With HSE06+D3, we obtain for hexagonal Na2Se [P6_3/mmc, #194] an E_f of -1.1 eV atom⁻¹. As measured, Na2Se (cubic, Fm-3m) has a formation enthalpy of -343 kJ/mol, or -1.18 eV/atom (298 K). Calculations on monoclinic Nb4O9I2 [C2/m, #12] with r²SCAN+rVV10 yield an E_f of -2.5 eV atom⁻¹. Calculations on monoclinic CaHfGeO5 [C2/c, #15] with DFT (PBE) yield an E_f of -2.7 eV atom⁻¹. Calculations on monoclinic Li3FePdO5 [P2_1/m, #11] with r²SCAN+U yield an E_f of -1.6 eV atom⁻¹. With r²SCAN+U, we obtain for Fe5Te2O12 [P-1] an E_f of -1.4 eV atom⁻¹. Calculations on orthorhombic CrV3O4 [Fmm2, #42] with r²SCAN+rVV10 yield an E_f of -2.1 eV atom⁻¹. With DFT (r2SCAN), we obtain for La3PtAu2As3 [P3m1] an E_f of -1.0 eV atom⁻¹. Calculations on MgPdPtAg [F-43m] with DFT (r2SCAN) yield an E_f of -0.4 eV atom⁻¹. With r²SCAN+U, we obtain for rhombohedral CoSbF6 [R-3, #148] an E_f of -2.4 eV atom⁻¹. With DFT (PBE), we obtain for orthorhombic PrZn [Cmcm, #63] an E_f of -0.3 eV atom⁻¹. With DFT (r2SCAN), we obtain for tetragonal RbAg3Br4 [I-42m, #121] an E_f of -0.8 eV atom⁻¹. Calculations on orthorhombic AgP3H6 [I2_12_12_1, #24] with DFT (r2SCAN) yield an E_f of 0.0 eV atom⁻¹.